DFT results

When Cs2AgSbCl6 double perovskite is calculated with r²SCAN, the effective mass of electrons is 0.36 m_0.
When trigonal In1 N3 Sc1 Y1 (P-3m1) (ordering with P-3m1 symmetry, 33% of pairs unlike) is calculated with GGA-PBE, the effective mass of electrons is 0.49 m_0.